First-principles data

Compound & System & Functional & Remark & Free energy of adsorption with harmonic vibrational contributions at 200 °C and 10 Pa [eV] & Free energy of adsorption with harmonic vibrational contributions at 300 °C and 10 Pa [eV] & Free energy of adsorption with harmonic vibrational contributions at 400 °C and 10 Pa [eV] \\
\hline
AlHI$_{2}$ on Al/Cu-terminated θ-CuAl$_{2}$(101) & - & RPBE//rev-vdW-DF2 & the same calculation in rev-vdW-DF2 missed its lab check on binding energies & 0.42 & 0.68 & 0.93 \\
SiH3CH2CHCH2 adsorbed on Co/Si-terminated CoSi2(110) & - & rev-vdW-DF2 & this method missed its lab check on binding energies & 0.03 & 0.31 & 0.59 \\
CpH/Ir(100) & - & rev-vdW-DF2 & this method missed its lab check on binding energies & -1.63 & -1.34 & -1.05 \\
Ni(iPr-amd)2 adsorbed on Al-terminated Ni2Al3(10-11) & iPr-amd: N,N'-diisopropylacetamidinate & r2SCAN+rVV10//rev-vdW-DF2 & the same calculation in rev-vdW-DF2 missed its lab check on binding energies; some starts fell apart, so it may be short-lived & -3.43 & -3.05 & -2.67 \\